Computed values

r2SCAN meta-GGA run on tetragonal InNi₂Sc₂ [P4/mbm] finished: shear modulus of elasticity = 46.1 GPa, modulus of elasticity = 121 GPa, Poisson ratio (ν) = 0.31, calculated density = 6.33 g/cm^3, inverse volume compressibility = 106 GPa, universal elastic anisotropy index = 0.11
r²SCAN+rVV10 run on orthorhombic AsInS₃ [Pnma] finished: CBM effective mass = 0.45 m_0
r²SCAN+rVV10 shifted to the HSE06 gap run on tetragonal CdGeHgSe₄ [I-4] finished: ordinary refractive index at 589 nm = 3.19, index of refraction for c-polarized light (589 nm) = 3.13
r2SCAN meta-GGA run on Y6NiRu5 [Cmmm] finished: minimum Y–Ru interatomic distance = 2.92 Å, minimum Y–Ni interatomic distance = 2.94 Å
r²SCAN+U run on Sr4NiRh3O12 [Im-3m] finished: avg. Bader vol. (Sr) = 15.8 Å³, avg. Bader vol. (Ni) = 8.0 Å³, avg. Bader vol. (Rh) = 9.8 Å³, avg. Bader vol. (O) = 11.9 Å³
r²SCAN+U run on trigonal CdF₆NiRh [P-31c] finished: absolute difference between majority- and minority-spin VBM energies = 0.56 eV, opposite-spin conduction band edge above the CBM = 0.60 eV
r2SCAN meta-GGA run on orthorhombic Al₄IrPtY₂ [Amm2] finished: number of electrons in occupied 3p states per Al atom = 2.2, occupied Al 3p band center relative to the Fermi level = -3.05 eV
r2SCAN meta-GGA run on tetragonal Au₂HfPt₅ [I4/mmm] finished: DOS at the Fermi level (SOC included) = 0.57 per eV per atom
r²SCAN+U run on monoclinic CeO₈TlW₂ [C2/c] finished: distance to the convex hull = 0.0 meV atom⁻¹, calculated density = 8.18 g/cm^3
r2SCAN meta-GGA run on NaPb2RhO6 [R3] finished: λ_dip (reflectance) = 710 nm, reflectance at the dip minimum = 22 %
r2SCAN meta-GGA run on monoclinic Ba₂Ca₅Sr₄ [C2/m] finished: zz component of the Ba electric-field-gradient tensor in its principal axis system = -4.68 ×10²¹ V/m², quadrupole asymmetry parameter for barium = 0.02, size of the Ba NMR quadrupolar coupling CQ = 26.7 MHz, highest NQR transition frequency for Ba = 13.4 MHz
r2SCAN meta-GGA run on orthorhombic Ca₂CuRhSn₄ [Amm2] finished: DOS at the Fermi level (SOC included) = 0.34 per eV per atom
r2SCAN meta-GGA run on cubic Ba₄FO₃ [Pm-3m] finished: reflectance at a wavelength of 450 nm = 4 %, reflectance at a wavelength of 550 nm = 0.0 %, reflectance at a wavelength of 633 nm = 20 %, reflectance at a wavelength of 650 nm = 28 %
r2SCAN meta-GGA run on orthorhombic H₉KMnNa [Pnma] finished: formation energy from the elements = -0.17 eV/atom
r2SCAN meta-GGA run on triclinic AuInSn [P-1] finished: absorption cross section per particle volume (C_abs/V) for a small sphere immersed in water, 400 to 700 nm = 9.1 μm²/μm³, absorption cross section per particle volume (C_abs/V) for a small sphere immersed in water, 700 to 1350 nm = 2.9 μm²/μm³
HSE06 hybrid DFT run on orthorhombic AgCl₂Cs₂F₂ [Cmce] finished: calculated energy band gap = 2.05 eV